formula & symmetry & theory & remark & onset of direct absorption at 1 per μm [eV] & calculated onset above band gap [eV] & onset of direct absorption at 10 per μm [eV] & direct absorption at 589 nm [per μm] & efficiency of an ideal solar cell 0.5 μm thick by direct absorption [%] \\
\hline
orthorhombic monopotassium cyanamide (CHKN$_{2}$) & #19 & r2SCAN+rVV10 shifted to the HSE06 gap & - & 6.22 & 0.88 & 6.68 & 0.00 & 0.0 \\
triclinic ZnAuF$_{5}$ & #2 & r2SCAN shifted to the HSE06 gap & - & 4.15 & 0.31 & 4.25 & 0.00 & 0.0 \\
UNa$_2$RbCl$_6$ & R3, No. 146 & r2SCAN+U shifted to the HSE06 gap & - & 3.29 & 0.08 & 3.62 & 0.00 & 1.6 \\
monoclinic bismuth indate (BiInO$_{3}$) & #15 & r2SCAN shifted to the HSE06 gap & - & 4.37 & 0.19 & 4.65 & 0.00 & 0.0 \\
monoclinic potassium metaphosphate (KPO$_{3}$) & #14 & r2SCAN shifted to the HSE06 gap & - & 8.06 & 1.02 & 9.06 & 0.00 & 0.0 \\
rhombohedral MnONH & #160 & r2SCAN+rVV10 shifted to the HSE06 gap & - & 3.52 & 0.27 & 3.57 & 0.00 & 1.1 \\
monoclinic Er(OH)$_{2}$Cl & #11 & r2SCAN+rVV10 shifted to the HSE06 gap & 4f levels left out & 7.02 & 0.77 & 7.36 & 0.00 & 0.0 \\
orthorhombic Sr$_{2}$CoInO$_{5}$ & #36 & r2SCAN+U shifted to the HSE06 gap & - & 3.37 & 0.09 & 3.62 & 0.00 & 1.8 \\
triclinic C$_{11}$H$_{10}$CuN$_{4}$O$_{5}$ & #2 & r2SCAN+rVV10 shifted to the HSE06 gap & - & 3.76 & 0.09 & 4.51 & 0.00 & 0.2 \\
Zn(N3)2 & C2 & r2SCAN shifted to the HSE06 gap & - & 5.25 & 0.26 & 5.35 & 0.00 & 0.0 \\
monoclinic K$_{2}$GeSeS$_{2}$ & #12 & r2SCAN+rVV10 shifted to the HSE06 gap & - & 3.38 & 0.56 & 4.10 & 0.00 & 1.8 \\
Rb2NaAgBr4 & Imma & r2SCAN+rVV10 shifted to the HSE06 gap & - & 4.76 & 0.81 & 5.63 & 0.00 & 0.0 \\
orthorhombic Ti$_{2}$GeO$_{6}$ & #72 & r2SCAN shifted to the HSE06 gap & - & 5.84 & 0.17 & 5.91 & 0.00 & 0.0 \\
MnO2 & P63mc & r2SCAN+U+rVV10 shifted to the HSE06 gap & - & 3.47 & 0.16 & 3.81 & 0.00 & 1.3 \\
triclinic Nd$_{7}$O$_{5}$(SeO$_{3}$)$_{4}$Cl$_{3}$ & #2 & r2SCAN shifted to the HSE06 gap & 4f levels left out & 5.53 & 0.13 & 6.02 & 0.00 & 0.0 \\
RbNa2VO4 & I-42m & r2SCAN shifted to the HSE06 gap & - & 5.53 & 0.04 & 5.68 & 0.00 & 0.0 \\
monoclinic Ba$_{2}$HfSe$_{4}$ & #11 & r2SCAN+rVV10 shifted to the HSE06 gap & - & 3.29 & 0.39 & 3.69 & 0.00 & 3.2 \\
rhombohedral Ca$_{2}$BiSbO$_{6}$ & #148 & r2SCAN shifted to the HSE06 gap + SOC & - & 3.90 & 0.47 & 3.90 & 0.00 & 0.1 \\
monoclinic SiSeS & #12 & r2SCAN+rVV10 shifted to the HSE06 gap & - & 3.82 & 0.67 & 4.55 & 0.00 & 0.3 \\
tetragonal Ba$_{3}$PbCl$_{4}$F$_{4}$ & #99 & r2SCAN shifted to the HSE06 gap & - & 5.62 & 0.08 & 5.91 & 0.00 & 0.0 \\
monoclinic C$_{14}$H$_{9}$BrOS & #4 & r2SCAN+rVV10 shifted to the HSE06 gap & - & 4.18 & 0.10 & 4.37 & 0.00 & 0.0 \\
rhombohedral RbBi(SeO$_{4}$)$_{2}$ & #148 & r2SCAN shifted to the HSE06 gap & - & 4.90 & 0.10 & 5.28 & 0.00 & 0.0 \\
monoclinic K$_{3}$Bi$_{2}$PuS$_{6}$ & #12 & r2SCAN+rVV10 shifted to the HSE06 gap & - & 3.63 & 0.91 & 4.39 & 0.00 & 1.0 \\
monoclinic Li$_{4}$YOsO$_{6}$ & #5 & r2SCAN shifted to the HSE06 gap & - & 2.97 & 0.10 & 3.11 & 0.00 & 3.5 \\